Computed values

Mg₃ZnO₄ in Pmmm, No. 47 by rSCAN => volume 9.3 Å³/atom
B₂ClBr₅ in Pm, No. 6 by HSE06+D3 => volume 34.0 Å³/atom
TiNb₆ in I4/mmm, No. 139 by PBEsol => volume 17.3 Å³/atom
PbH₄ in C2/c, No. 15, 2 GPa by r2SCAN+D3(BJ) => volume 12.4 Å³/atom
Ti₂Mo₅Co in Pmmm, No. 47, +3% [100] uniaxial strain by EAM (force field) => volume 15.8 Å³/atom
TiIrCuIn in F-43m, +0.8% biaxial strain in the (111) plane by MACE-MPA-0 (machine-learned potential) => volume 15.9 Å³/atom
Ir₂SnPb₇ in Cm, No. 8, under biaxial strain of +0.5% in the (001) plane by PBEsol => volume 25.7 Å³/atom
Mn2CoGe in P4/mmm, -3% biaxial strain in the (001) plane by HSE12 (remark: doubtful: it relaxed to a cell whose proportions differ from the given one's by over 8%) => volume 14.7 Å³/atom
Ba₃ScMn₂O₉ in P3̄m1, No. 164 by r2SCAN => volume 12.7 Å³/atom
Hg₃Zn₃S₂Se₄ in Cm, No. 8 by r2SCAN => volume 24.9 Å³/atom
Cd₃MgS₄ in R3̄m, No. 166 by PBEsol => volume 19.2 Å³/atom
Ba₂FePbO₆ in Fm3̄m, No. 225 by CHGNet 0.3.0 (machine-learned potential) (remark: not the ground state) => volume 14.7 Å³/atom